Computed values

Q: What does r2SCAN+rVV10 give for CsHgBr₂Cl in P4/mmm, No. 123?
A: The density is 5.39 g/cm³, the energy above competing phases is 18 meV/atom, the cohesive energy is 2.43 eV/atom and the states at Fermi level is 0.09 per eV per atom.

Q: What does HSE06 hybrid DFT give for Li₃NbS₄ in I4̄3m, No. 217?
A: The calculated least direct gap is 2.24 eV and the calculated band gap with spin-orbit coupling is 2.20 eV.

Task: estimate the r2SCAN+rVV10 result for Mg₃SiO in P4/mbm, No. 127.
Answer: formation energy -1.14 eV/atom

Task: estimate the r2SCAN meta-GGA result for NdSmAl₂O₆(011̄8) surface in R32, No. 155.
Answer: surface energy 1.73 J/m2

Task: estimate the r2SCAN meta-GGA result for TcFeAl₂(110) surface in Fm3̄m, No. 225.
Answer: work function 4.69 eV

Task: estimate the r2SCAN+rVV10 result for a neutral missing Te atom in Ca₃Mg₂As₂Te₂ in R3̄m, No. 166 (Te-rich conditions).
Answer: formation energy 4.52 eV

Task: estimate the r2SCAN meta-GGA result for Cs₃Nb₈O₁₂ in I4/mmm, No. 139.
Answer: formation energy -2.31 eV/atom

Q: What does r2SCAN meta-GGA give for Cu₃PSe₃S in Pmn2₁, No. 31?
A: The calculated band gap is 0.60 eV.

Task: estimate the r2SCAN meta-GGA result for LiAsTeO₆(0001) surface in P3̄1c, No. 163.
Answer: ionization potential 7.89 eV

Task: estimate the r2SCAN meta-GGA result for UTaC₂ in P6₃/mmc, No. 194.
Answer: magnetic moment 0.00 μB/atom

Task: estimate the r2SCANh result for Sr₈ZrTi₆TeO₂₄ in P1, No. 1.
Answer: calculated band gap with spin-orbit coupling 2.20 eV, density 5.26 g/cm³ and energy above competing phases 56 meV/atom

Measurements on Si0.5Ge0.5 (alloy, amorphous) find an optical gap of 1.45 eV (film, hydrogenated a-Si,Ge:H, about 50 at.% Ge, glow discharge, Tauc plot).
Q: What does HSE06 hybrid DFT give for GeSi in R3̄m, No. 166?
A: The calculated least direct gap is 1.19 eV and the calculated band gap with spin-orbit coupling is 0.86 eV.

Q: What does HSE06 hybrid DFT give for BaLa₂O₄ in R3m, No. 160?
A: The calculated least direct gap is 4.54 eV and the density is 5.58 g/cm³.

Task: estimate the r2SCAN meta-GGA result for Rh₂GeSb(110) surface in Pmc2₁, No. 26.
Answer: work function 4.77 eV

Q: What does r2SCAN meta-GGA give for the (010) surface of BaBeGeO4 in P21/c?
A: The surface energy is 0.81 J/m2.

Task: estimate the HSE06 hybrid DFT result for Ba2PbO4 in Cmce.
Answer: magnetic moment 0.00 μB/atom

Q: What does r2SCAN meta-GGA give for the H interstitial in Zr₂₇C₂₆ in Fm3̄m, No. 225?
A: The binding energy of one added H atom is 1.04 eV, the volume that one added H atom takes up is -0.3 Å³ and the change of the cell's net moment with one H atom added is 0.00 μB.

Task: estimate the r2SCAN+rVV10 result for pyrite IrTe₂(100) surface.
Answer: surface energy 0.63 J/m2

Task: estimate the DFT (PBEsol) result for TbCrSi in P4/nmm, No. 129.
Answer: density 7.34 g/cm³, energy above competing phases 152 meV/atom and states at Fermi level 0.83 per eV per atom

Q: What does DFT (PBEsol) give for LuAl₂₆B₅₄ in R3̄m, No. 166?
A: The magnetic moment is 0.00 μB/atom.

Task: estimate the r2SCAN meta-GGA result for HfNb₂O₆(101) surface in P4₂/mnm, No. 136.
Answer: surface energy 1.14 J/m2

Q: What does r2SCAN meta-GGA give for CaAl₃(211) surface in Pm3̄m, No. 221?
A: The work function is 3.65 eV.

Task: estimate the r2SCAN meta-GGA result for ScHfGe in P4/nmm, No. 129.
Answer: density 8.01 g/cm³, energy above competing phases 79 meV/atom, cohesive energy 5.45 eV/atom and states at Fermi level 0.55 per eV per atom

Q: What does r2SCAN meta-GGA give for LaPd₅CuSn in P4/mmm, No. 123?
A: The volume is 17.0 Å³/atom.

Task: estimate the r2SCAN meta-GGA result for the (11-1) surface of In8Ge7O24(CO4) in Pm.
Answer: surface energy 1.15 J/m2

Q: What does r2SCANh give for Lu2Te3 in R-3m?
A: The calculated band gap is 1.88 eV.

Task: estimate the r2SCAN+rVV10 result for Nb₃Mo₁₈Tc₄S₄₇(0001) surface in P3, No. 143.
Answer: surface energy 0.20 J/m2

Q: What does r2SCAN meta-GGA give for TaP in I41md?
A: The shear modulus is 128 GPa and the Young's modulus is 320 GPa.

Q: What does DD-r2SCANH with spin-orbit coupling give for Cd₃Te₂S in P3m1, No. 156?
A: The calculated band gap is 0.99 eV.

Q: What does the study of doping limits (r2SCAN, against HSE06's band edges) give for Ba₄Hf₂C₂O₇ in P4/nmm, No. 129?
A: The p-type doping limit above the valence-band top is 3.49 eV.

Task: estimate the r2SCAN+rVV10 result for Ba₇NiBi₂ in Cmc2₁, No. 36.
Answer: density 5.32 g/cm³, energy above competing phases 74 meV/atom, cohesive energy 3.10 eV/atom and states at Fermi level 0.27 per eV per atom

Q: What does r2SCAN+rVV10 give for the (10-10) surface of GeI2 in P63/m (another cut)?
A: The surface energy is 0.12 J/m2.